Calculated properties

According to r²SCAN, ordered In0.6Ga0.4Sb in #160 (remark: doubtful: it includes the strain energy of another functional's geometry) has a formation energy from the elements of -0.21 eV per atom.